DFT results

CuAgZnBr4 (space group P222) was studied in DFT (r2SCAN), where its V/N equals 28.2 Å^3/atom.

Li3Lu3Se5S (space group Cm) was studied in DFT (PBEsol), where its V/N equals 20.9 Å^3/atom.